Computed values

r2SCAN on r2SCAN+rVV10 geometries predicts that a surface Hf atom (bonded to 6 O and H; 1.4 Å below the adsorbate-free surface's top heavy atom) beside intact adsorbed SiH3(NiPr2) on pristine (-111) facet of m-HfO2 (adsorbed at an areal density of 0.76/nm²) (remark: at best metastable, as a reacted form is lower) has a Bader charge of Hf (ground state) of 2.60 e and a Bader charge of Hf (with the core hole, counting its charge) of 2.70 e.